Compound  Space group  Theory  Computed band gap [eV]
Al3Cu2Hf3Rh  P-62m, hexagonal  r²SCAN  0.00